We ran rev-vdW-DF2 on N2 adsorbed on Mo(321) precovered with 12.6 NH per nm² (1.11 nm² cell) and found that its shortest N–Mo bond length between adsorbate and surface is 2.06 Å and its N–N bond length in the adsorbate is 1.13 Å.